First-principles data

When the reaction Ge2H6(g) + H* → GeH3* + GeH4(g) (exchange with a surface group; the molecule's Ge atom gives one of its own H atoms to the leaving group, and takes the surface's) at a surface Si atom on hydrogen-passivated silicon (110) surface (1.25 nm² surface cell) is calculated with r2SCAN+rVV10, the length of the new Ge-Si bond in the product is 2.39 Å and the length of the new Ge-H bond in the product is 1.52 Å.
When the reaction Sn(acac)2* + 2 F* → Sn vacancy + SnF2(acac)2(g) at a top Sn atom (originally bonded to 6 F) on SnF4(001) surface (1.65 nm² surface cell) is calculated with rev-vdW-DF2//r2SCAN+rVV10 (remark: not checked against measurements), the desorption energy of the etch product is 3.26 eV.